Computed values

[r2SCAN] zinc-blende GeSi [F-43m]: volume = 21 Å³ per atom
[r2SCAN] Co6Pd3Se8 [R-3m]: volume = 19 Å³ per atom
[r2SCAN+rVV10] Zn2(CO3)S [P2]: volume = 12 Å³ per atom
[HSE06] YRuSiO6 [P-31c]: calculated band gap = 2.5 eV
[PBEsol+DMFT at 600 K with a fixed double counting] FePd2 [Pnma], double counting: fixed, bands: pbesol, kelvin: 600: magnetic ions' share of the states at the poorer edge of the gap by DMFT, taken as 0 if there is no gap or a wide band sets it = 0.00 %, mean lasting moment of the Fe atoms by DMFT = 2.99 μB
[r2SCAN] VNiSi [P-62m]: shear modulus = 125 GPa, Young's modulus = 307 GPa
[r2SCAN+rVV10] SnMoN2 [Pca21]: energy above competing phases = 37 meV/atom, states at Fermi level = 0.05 per eV per atom
[r2SCAN] LiCo2Rh [P3m1]: density = 7.70 g/cm³, energy above competing phases = 163 meV/atom, cohesive energy = 4.04 eV/atom, states at Fermi level = 0.76 per eV per atom
[r2SCAN] VO2F (vanadium dioxyfluoride) [P31]: formation energy = -2.6 eV per atom
[r2SCAN] SrCaTiGeO6 (11-1) [Pc]: surface energy = 1.3 J/m²
[r2SCAN+rVV10] Pd2Cu12Bi3 [C2], spin-restricted: formation energy = 0.0 eV per atom
[r2SCAN] LiNbRu2 [Fm-3m]: formation energy = -0.1 eV per atom
[PBEsol] Ti4B2N [C2/m]: shear modulus = 159 GPa, Young's modulus = 378 GPa
[r2SCAN+U] Fe2F7 [Imma]: magnetic moment = 0.1 μB per atom
[r2SCAN+U+rVV10] Sb2O3 (antimony trioxide) [C2/c]: density = 4.92 g/cm³; vs observed: Sb2O3 (phase not stated): density = 5.5 g/cm³ (specific gravity, commercial pigment or extender grade)
[r2SCAN] Ga2AlB3 [Immm]: volume = 14 Å³ per atom
[r2SCAN] Be3P2 (beryllium phosphide) [P63/mmc]: magnetic moment = 0.0 μB per atom
[r2SCAN+rVV10] Sn(OH)Br [P3]: density = 4.66 g/cm³, energy above competing phases = 55 meV/atom, cohesive energy = 3.56 eV/atom
[r2SCAN] CaAl2TaS6 [P21]: calculated least direct gap = 0.15 eV
[r2SCAN+rVV10] Cu3In2Sb4 [P4/mmm]: formation energy = 0.1 eV per atom
[r2SCAN] Ba2Mg3O5 [Pmmm]: calculated least direct gap = 2.69 eV
[r2SCAN+rVV10] Cd3Sb2S (0001) [P-6m2]: surface energy = 0.3 J/m²
[r2SCAN+rVV10] ZnGeSb2 (11-1) [P21/c] (remark: perhaps lowered by a distortion): surface energy = 0.5 J/m²
[r2SCAN] Zr3Cd2B4 [R3m]: shear modulus = 73.2 GPa, Young's modulus = 186 GPa